Simulation summary

Calculations on the hafnium zirconium titanium nitride HfZrTi₂N₄ (Pmm2) with PBE (remark: doubtful: it includes the strain energy of another functional's geometry) yield an enthalpy of formation of -1.6 eV per atom.
Calculations on ordered VSi₀.₇₅Ge₀.₂₅ (Pmmm) with PBE yield an enthalpy of formation of -0.3 eV per atom.